- fluorinated m-HfO₂(1̄11) at a coverage of 18.3 F atoms nm⁻², C atom (bonded to H, N and 2 C; one of 2 alike) of intact adsorbed SiH3(NiPr2), coverage 0.76 per nm²: HSE06 ΔSCF on r2SCAN+rVV10 geometries (remark: its lab check passed, but had no case like this; the surface is metastable, as it has a lower form; a bond of the surface opens) C 1s core-level binding energy (CLBE, from the surface's pre-adsorption vacuum level, aligned to one measured peak) 291.42 eV
- rutile tin dioxide, complex of substitutional Zn on the Sn site and substitutional N on the O site, charge +2, spin 1/2, about C1 symmetry, nucleus: Sn with 6 O at 2.02 to 2.14 Å, 3.18 Å from the atom with the most spin: HSE06 (remark: the isotropic part lacks core polarization) isotropic component of the tin-119 hyperfine tensor 36.9 MHz, axial component b of the tin-119 hyperfine tensor (A∥ = A_iso + 2b) 1.50 MHz
- gaseous Ge(OH)(iPr-amd), name: (N,N'-diisopropylacetamidinato)(hydroxo)germanium: ωB97X-D3(BJ) germanium–oxygen distance 1.811 Å, length of the shortest bond between central Ge and ligand N 2.058 Å, max. central atom-ligand distance d(Ge-N) 2.065 Å, θ(N–Ge–N) 63 degrees, angle N-Ge-O 98 degrees
- subsurface interstitial H under the Cu(110) surface, 1.8 H atoms/nm², most stable site 2.15 to 4.3 Å deep: rev-vdW-DF2 hydrogen absorption energy E_abs referenced to gas-phase 1/2 H₂ (negative values are exothermic) 0.52 eV
- the gas-phase silylation Pt(CH3)2(CO)2 + Si2H6 → Pt(SiH3)(CH3)(CO)2 + SiH3CH3: transition-state theory with Eckart tunneling on r2SCAN-D4//ωB97X-D3(BJ) (remark: not checked against measurements; a far lower saddle may exist) base-10 logarithm of the limiting high-pressure rate constant k∞ in cm³ molecule⁻¹ s⁻¹ at 100 °C -28.7, base-10 logarithm of the limiting high-pressure rate constant k∞ in cm³ molecule⁻¹ s⁻¹ at 200 °C -25.9, base-10 logarithm of the limiting high-pressure rate constant k∞ in cm³ molecule⁻¹ s⁻¹ at 300 °C -24.0, base-10 logarithm of the limiting high-pressure rate constant k∞ in cm³ molecule⁻¹ s⁻¹ at 400 °C -22.7
- 3/4-ML F-covered AlN(0001) (ML = one F per top Al), ligand transfer F* + BCl3 → Cl* + BFCl2, which hands Cl to a top Al atom (originally bonded to 3 N and 3 F), 1.33 nm² cell: ωB97M-V//r2SCAN+rVV10 (remark: r2SCAN+rVV10 missed its lab check on barriers; a higher saddle may lie on the way; a more strongly bound state lies off this path; the polar slab has an unscreened field) max_(i<j) (Ej − Ei) along the reaction path, including desorption 1.80 eV
- V substituting for Nb in amorphous NbN, mean over sites: r2SCAN (remark: not checked against measurements; a learned potential made the glass; sites were chosen for an easy hop of the host's atom) binding energy of the solute–V_Nb pair at neighbouring sites (positive = bound) -0.11 eV, migration barrier into a neighboring Nb vacancy 0.89 eV, vacancy-assisted diffusion activation energy measured from the Nb self-diffusion value (difference of migration barriers, less the binding to the vacancy) -0.42 eV
- gaseous VMe, name: methylvanadium: G0W0@ωB97X-D3(BJ)//ωB97X-D3(BJ) (remark: not checked against measurements) IE of occupied level 7, numbered from the top with degenerate levels merged 20.7 eV
- amorphous ternary oxide containing indium and zinc in a mole ratio of 1 to 5, O atom (bonded to 4 Zn at 1.93 to 2.05 Å), defect-free, quenched sample 3: HSE06 on r2SCAN geometries (remark: such values missed their lab check; a learned potential made the glass) ¹⁷O quadrupolar coupling constant C_Q -0.86 MHz
- amorphous In-Ga-Zn oxide (In:Ga:Zn = 10:1:1), In atom (bonded to 6 O; to 5 O without the defect; 2.86 Å from the defect) at interstitial H (charge -1; as a hydroxyl; nearest metals Ga at 2.5 Å, In at 2.7 Å, In at 2.9 Å, In at 2.9 Å and In at 2.9 Å): r2SCAN (remark: such values missed their lab check, which had only other elements; a learned potential made the glass; metals trap two of the electrons, and in HSE06 such forms are almost never as stable as charge +1) ¹¹⁵In quadrupolar coupling constant C_Q -205 MHz, asymmetry parameter η of the electric field gradient tensor 0.52
- single Rh-for-Ru substitution in the uppermost atomic plane of Ru(0001): r2SCAN+rVV10 on rescaled rev-vdW-DF2 geometries (remark: the same calculation in rev-vdW-DF2 missed its lab check on pure metals) Rh_Ru defect formation energy with chemical potentials from solid Rh and solid Ru -0.26 eV, segregation energy relative to the equivalent site 4.2 Å below the surface (negative if this site is favored) -0.22 eV
- interstitial H in the near-interface region of a pseudomorphic In₀.₅Ga₀.₅As/InP(001) heterostructure, 1.1 Å into the InP from interface 1, bonded to 1 P at charge +1, bonded to 2 In at charge -1, Fermi level at the VBM of In0.5Ga0.5As, against H2 molecules: r2SCAN (remark: one site in one model; not checked against measurements) formation energy, charge state 0 1.60 eV, formation energy, charge state -1 1.88 eV